PBEsol gives ordered Ga₀.₂Al₀.₈As (I4̄m2) a formation enthalpy of -0.41 eV/atom.
r2SCAN predicts that Cu₃Ti (Fm3̄m) has a formation enthalpy of -0.06 eV/atom.
r²SCAN+D3(BJ) predicts that YLuPBiO₈ (I4̄m2) has a formation enthalpy of -2.64 eV/atom.
LAK gives SrNi2Cu3 (P6/mmm) a formation enthalpy of 0.03 eV/atom.
LDA predicts that Ba₃BeN₂Se (P4/mmm) has a formation enthalpy of -0.99 eV/atom.
HSE06 predicts that Na₂MoO₂Se₂ (C2/c) (remark: doubtful: it relaxed to a cell whose proportions differ from the given one's by over 8%) has a formation enthalpy of -1.37 eV/atom.
r²SCAN+D3(BJ)-ATM predicts that La4N2O3 (C2/m) (remark: doubtful: it includes the strain energy of another functional's geometry) has a formation enthalpy of -2.66 eV/atom.
r2SCAN predicts that Si3C2Ge (I-4m2) has a formation enthalpy of 0.14 eV/atom.
PBEsol predicts that K₂MgSnTe₄ (I4̄2m) has a formation enthalpy of -0.73 eV/atom.
MACE-MPA-0 (machine-learned potential) gives TeSO4 (Ima2) a formation enthalpy of -1.23 eV/atom.
PBEsol+D3 predicts that Cd₂Si₃GeO₁₀ (P1̄) (remark: doubtful: it includes the strain energy of another functional's geometry) has a formation enthalpy of -2.24 eV/atom.
r2SCAN gives Ba3Sc4O9 (R-3m) a formation enthalpy of -3.53 eV/atom.
PBEsol predicts that baddeleyite (zirconium oxide) (remark: doubtful: two programs disagree under PBEsol) has a formation enthalpy of -3.52 eV/atom. Experiment gives ZrO2 (P21/c) a formation enthalpy of -1100.6 kJ/mol (monoclinic, 298 K).
BEEF-vdW predicts that Rh₇Pt (Fm3̄m) has a formation enthalpy of 0.00 eV/atom.
MACE-MPA-0 (machine-learned potential) predicts that RbPdH₃ (P6₃/mmc) has a formation enthalpy of -0.26 eV/atom.
PBEsol gives Lu₃InS (Pm3̄m) a formation enthalpy of -0.83 eV/atom.
HSE06 predicts that Ta₃NbAsP₃ (Cm) (remark: doubtful: it includes the strain energy of another functional's geometry) has a formation enthalpy of -1.03 eV/atom.
r²SCAN-L gives Ti₃Pt₂NiGa₃ (P6̄2m) (remark: doubtful: it includes the strain energy of another functional's geometry) a formation enthalpy of -0.73 eV/atom.
HSE06 gives LuScTe (P4/nmm) (remark: doubtful: it includes the strain energy of another functional's geometry) a formation enthalpy of -0.87 eV/atom.
MACE-MPA-0 (machine-learned potential) gives KTiO3 (C2/m) a formation enthalpy of -2.41 eV/atom.
PBEsol gives Zr₃TiN₄O₂ (Cm) a formation enthalpy of -2.12 eV/atom.
PET-OMAD-S (machine-learned potential) predicts that SrZnSb (P6₃/mmc) has a formation enthalpy of -0.61 eV/atom.
r2SCAN predicts that Rh₅Co (P4/mmm) (remark: doubtful) has a formation enthalpy of 0.01 eV/atom.
HSE06 gives InB₄Sb₅ (Imm2) a formation enthalpy of 0.36 eV/atom.